DFT results

rhombohedral CsGeBr3 [R3m], electrons | r2SCAN + spin-orbit coupling | maximum PF/τ at 300 K 12 ×10¹⁰ W/(m K² s) | maximum PF/τ at 600 K 45 ×10¹⁰ W/(m K² s) | maximum PF/τ at 900 K 90 ×10¹⁰ W/(m K² s)
C₂H₆N₄NaO₄P [#15], hole transport | r2SCAN + spin-orbit coupling (remark: The holes are so heavy that they may hop rather than move in bands, which the calculation assumes) | maximum PF/τ at 300 K 6.6 ×10¹⁰ W/(m K² s) | maximum PF/τ at 600 K 6.6 ×10¹⁰ W/(m K² s) | maximum PF/τ at 900 K 6.5 ×10¹⁰ W/(m K² s)
AgAlGeTe4 [I-4], electrons | r2SCAN + spin-orbit coupling (remark: The undoped crystal's own electrons and holes change the coefficient by 10 μV/K or more up to 10¹⁸ per cm³ at 600 K and up to 10¹⁹ at 900 K, and the second set's often at heavier doping and lower temperature too. Those values hang on the gap, and on giving electrons and holes the same relaxation time. r2SCAN usually makes a gap too narrow. HSE06 gives these bands a gap of 0.88 eV) | maximum PF/τ at 300 K 3.2 ×10¹⁰ W/(m K² s) | maximum PF/τ at 600 K 9.5 ×10¹⁰ W/(m K² s) | maximum PF/τ at 900 K 15 ×10¹⁰ W/(m K² s)
MgAgAs-type LuNiSb, electrons in the conduction band | HSE06 + spin-orbit coupling | maximum PF/τ at 300 K 21 ×10¹⁰ W/(m K² s) | maximum PF/τ at 600 K 52 ×10¹⁰ W/(m K² s) | maximum PF/τ at 900 K 87 ×10¹⁰ W/(m K² s)
Ge1 Sc2 Se4 [#227], hole transport | r2SCAN + spin-orbit coupling (remark: The undoped crystal's own electrons and holes change the coefficient by 10 μV/K or more up to 10¹⁸ per cm³ at 600 K and up to 10¹⁹ at 900 K, and the second set's often at heavier doping and lower temperature too. Those values hang on the gap, and on giving electrons and holes the same relaxation time. r2SCAN usually makes a gap too narrow. HSE06 gives these bands a gap of 1.19 eV) | maximum PF/τ at 300 K 33 ×10¹⁰ W/(m K² s) | maximum PF/τ at 600 K 66 ×10¹⁰ W/(m K² s) | maximum PF/τ at 900 K 88 ×10¹⁰ W/(m K² s)
antiperovskite Sr₃SnO [#221], electrons in the conduction band | r2SCAN + spin-orbit coupling (remark: The undoped crystal's own electrons and holes change the coefficient by 10 μV/K or more up to 10¹⁹ per cm³ at 300 K, up to 10¹⁹ at 600 K and up to 10²⁰ at 900 K, and the second set's often at heavier doping and lower temperature too. Those values, of which some even have their sign reversed, hang on the gap, and on giving electrons and holes the same relaxation time. r2SCAN usually makes a gap too narrow. HSE06 gives these bands no gap) | peak thermoelectric power factor per relaxation time at 900 K for a thermopower magnitude of 100 μV/K or more 18 ×10¹⁰ W/(m K² s)
scheelite-type silver(I) periodate, hole transport | HSE06 + spin-orbit coupling | maximum PF/τ at 300 K 13 ×10¹⁰ W/(m K² s) | maximum PF/τ at 600 K 14 ×10¹⁰ W/(m K² s) | maximum PF/τ at 900 K 12 ×10¹⁰ W/(m K² s)
rock-salt ScP [Fm-3m], electrons | HSE06 + spin-orbit coupling | maximum PF/τ at 300 K 0.90 ×10¹⁰ W/(m K² s) | maximum PF/τ at 600 K 3.6 ×10¹⁰ W/(m K² s) | maximum PF/τ at 900 K 7.9 ×10¹⁰ W/(m K² s)
Mg4TiN4 [P-1], holes | r2SCAN + spin-orbit coupling | maximum PF/τ at 300 K 12 ×10¹⁰ W/(m K² s) | maximum PF/τ at 600 K 18 ×10¹⁰ W/(m K² s) | maximum PF/τ at 900 K 21 ×10¹⁰ W/(m K² s)
layered perovskite RbLaNb₂O₇ [#74], electrons in the conduction band | r2SCAN + spin-orbit coupling | maximum PF/τ at 300 K 11 ×10¹⁰ W/(m K² s) | maximum PF/τ at 600 K 20 ×10¹⁰ W/(m K² s) | maximum PF/τ at 900 K 29 ×10¹⁰ W/(m K² s)
Li7 O6 Ta1 [#146], electrons in the conduction band | r2SCAN + spin-orbit coupling (remark: The electrons are so heavy that they may hop rather than move in bands, which the calculation assumes) | maximum PF/τ at 300 K 22 ×10¹⁰ W/(m K² s) | maximum PF/τ at 600 K 23 ×10¹⁰ W/(m K² s) | maximum PF/τ at 900 K 22 ×10¹⁰ W/(m K² s)
Cd1 Mg1 S2 [#115], hole transport | r2SCAN + spin-orbit coupling | maximum PF/τ at 300 K 18 ×10¹⁰ W/(m K² s) | maximum PF/τ at 600 K 54 ×10¹⁰ W/(m K² s) | maximum PF/τ at 900 K 84 ×10¹⁰ W/(m K² s)
CuBSeS [Cc], holes | r2SCAN + spin-orbit coupling | peak thermoelectric power factor per relaxation time at 300 K for a thermopower magnitude of 100 μV/K or more 5.7 ×10¹⁰ W/(m K² s)
tantalum diantimonide [#12], electrons in the conduction band | r2SCAN + spin-orbit coupling (remark: The undoped crystal's own electrons and holes change the coefficient by 10 μV/K or more up to 10²⁰ per cm³ at 300 K, up to 10²⁰ at 600 K and up to 10²¹ at 900 K, and the second set's often at heavier doping and lower temperature too. Those values hang on the overlap, and on giving electrons and holes the same relaxation time. HSE06 gives these bands no gap) | maximum PF/τ at 300 K 5.4 ×10¹⁰ W/(m K² s) | maximum PF/τ at 600 K 14 ×10¹⁰ W/(m K² s) | maximum PF/τ at 900 K 19 ×10¹⁰ W/(m K² s)
orthorhombic silicon diarsenide, electrons in the conduction band | r2SCAN + spin-orbit coupling | maximum PF/τ at 300 K 14 ×10¹⁰ W/(m K² s) | maximum PF/τ at 600 K 41 ×10¹⁰ W/(m K² s) | maximum PF/τ at 900 K 68 ×10¹⁰ W/(m K² s)
Be1 Li1 Sb1 [#186], hole transport | HSE06 + spin-orbit coupling | peak thermoelectric power factor per relaxation time at 300 K for a thermopower magnitude of 100 μV/K or more 4.0 ×10¹⁰ W/(m K² s)
CaGa2As2 [R-3m], electrons | r2SCAN + spin-orbit coupling (remark: The undoped crystal's own electrons and holes change the coefficient by 10 μV/K or more up to 10¹⁸ per cm³ at 300 K, up to 10¹⁹ at 600 K and up to 10¹⁹ at 900 K, and the second set's often at heavier doping and lower temperature too. Those values hang on the gap, and on giving electrons and holes the same relaxation time. r2SCAN usually makes a gap too narrow. HSE06 gives these bands a gap of 0.38 eV) | peak thermoelectric power factor per relaxation time at 300 K for a thermopower magnitude of 100 μV/K or more 7.0 ×10¹⁰ W/(m K² s) | peak thermoelectric power factor per relaxation time at 600 K for a thermopower magnitude of 100 μV/K or more 45 ×10¹⁰ W/(m K² s)
Bi2 Ge1 Se4 [#160], electrons in the conduction band | HSE06 + spin-orbit coupling | peak thermoelectric power factor per relaxation time at 300 K for a thermopower magnitude of 100 μV/K or more 4.6 ×10¹⁰ W/(m K² s) | peak thermoelectric power factor per relaxation time at 900 K for a thermopower magnitude of 100 μV/K or more 30 ×10¹⁰ W/(m K² s)
Br6 Pb2 Pd1 [#14], hole transport | r2SCAN + spin-orbit coupling (remark: The undoped crystal's own electrons and holes change the coefficient by 10 μV/K or more up to 10¹⁸ per cm³ at 900 K, and the second set's often at heavier doping and lower temperature too. Those values hang on the gap, and on giving electrons and holes the same relaxation time. r2SCAN usually makes a gap too narrow. HSE06 gives these bands a gap of 2.34 eV) | maximum PF/τ at 300 K 7.9 ×10¹⁰ W/(m K² s) | maximum PF/τ at 600 K 9.5 ×10¹⁰ W/(m K² s) | maximum PF/τ at 900 K 9.2 ×10¹⁰ W/(m K² s)
Ba2ZnWO6 [Fm-3m], holes | HSE06 + spin-orbit coupling | maximum PF/τ at 300 K 67 ×10¹⁰ W/(m K² s) | maximum PF/τ at 600 K 95 ×10¹⁰ W/(m K² s) | maximum PF/τ at 900 K 100 ×10¹⁰ W/(m K² s)
wolframite InTaO4 [P2/c], electrons | r2SCAN + spin-orbit coupling | maximum PF/τ at 300 K 9.3 ×10¹⁰ W/(m K² s) | maximum PF/τ at 600 K 30 ×10¹⁰ W/(m K² s) | maximum PF/τ at 900 K 49 ×10¹⁰ W/(m K² s)
BeGeAs2 [I-42d], holes | r2SCAN + spin-orbit coupling (remark: The undoped crystal's own electrons and holes change the coefficient by 10 μV/K or more up to 10¹⁸ per cm³ at 900 K, and the second set's often at heavier doping and lower temperature too. Those values hang on the gap, and on giving electrons and holes the same relaxation time. r2SCAN usually makes a gap too narrow. HSE06 gives these bands a gap of 1.19 eV) | maximum PF/τ at 300 K 7.8 ×10¹⁰ W/(m K² s) | maximum PF/τ at 600 K 28 ×10¹⁰ W/(m K² s) | maximum PF/τ at 900 K 57 ×10¹⁰ W/(m K² s)
Al2SbAs [I-42d], holes | r2SCAN + spin-orbit coupling | maximum PF/τ at 300 K 7.8 ×10¹⁰ W/(m K² s) | maximum PF/τ at 600 K 27 ×10¹⁰ W/(m K² s) | maximum PF/τ at 900 K 53 ×10¹⁰ W/(m K² s)
Bi1 La1 S3 [#11], hole transport | HSE06 + spin-orbit coupling | maximum PF/τ at 300 K 9.9 ×10¹⁰ W/(m K² s) | maximum PF/τ at 600 K 18 ×10¹⁰ W/(m K² s) | maximum PF/τ at 900 K 24 ×10¹⁰ W/(m K² s)
B2 Dy1 Ir3 [#191], electrons in the conduction band | HSE06 hybrid DFT | maximum PF/τ at 300 K 2.0 ×10¹⁰ W/(m K² s) | maximum PF/τ at 600 K 6.0 ×10¹⁰ W/(m K² s) | maximum PF/τ at 900 K 11 ×10¹⁰ W/(m K² s)
SrMgSi [Pnma], holes | HSE06 + spin-orbit coupling | peak thermoelectric power factor per relaxation time at 300 K for a thermopower magnitude of 100 μV/K or more 7.0 ×10¹⁰ W/(m K² s)
Bi2MgSnO6 [R3], electrons | HSE06 + spin-orbit coupling | maximum PF/τ at 300 K 10 ×10¹⁰ W/(m K² s) | maximum PF/τ at 600 K 24 ×10¹⁰ W/(m K² s) | maximum PF/τ at 900 K 33 ×10¹⁰ W/(m K² s)
Ag1 Al1 S1 Se1 [#24], electrons in the conduction band | HSE06 + spin-orbit coupling | maximum PF/τ at 300 K 1.9 ×10¹⁰ W/(m K² s) | maximum PF/τ at 600 K 5.1 ×10¹⁰ W/(m K² s) | maximum PF/τ at 900 K 9.1 ×10¹⁰ W/(m K² s)
ruthenium diboride [#59], hole transport | HSE06 + spin-orbit coupling | maximum PF/τ at 300 K 0.047 ×10¹⁰ W/(m K² s) | maximum PF/τ at 600 K 0.11 ×10¹⁰ W/(m K² s) | maximum PF/τ at 900 K 0.15 ×10¹⁰ W/(m K² s)
silicon(IV) sulfide [#14], electrons in the conduction band | HSE06 + spin-orbit coupling | maximum PF/τ at 300 K 13 ×10¹⁰ W/(m K² s) | maximum PF/τ at 600 K 36 ×10¹⁰ W/(m K² s) | maximum PF/τ at 900 K 58 ×10¹⁰ W/(m K² s)
In1 K2 Na1 P2 [#72], hole transport | r2SCAN + spin-orbit coupling | maximum PF/τ at 300 K 7.7 ×10¹⁰ W/(m K² s) | maximum PF/τ at 600 K 17 ×10¹⁰ W/(m K² s) | maximum PF/τ at 900 K 24 ×10¹⁰ W/(m K² s)
SbSe2 [C2/m], electrons | r2SCAN + spin-orbit coupling (remark: The undoped crystal's own electrons and holes change the coefficient by 10 μV/K or more up to 10¹⁸ per cm³ at 900 K, and the second set's often at heavier doping and lower temperature too. Those values hang on the gap, and on giving electrons and holes the same relaxation time. r2SCAN usually makes a gap too narrow. HSE06 gives these bands a gap of 1.14 eV) | peak thermoelectric power factor per relaxation time at 300 K for a thermopower magnitude of 100 μV/K or more 4.6 ×10¹⁰ W/(m K² s)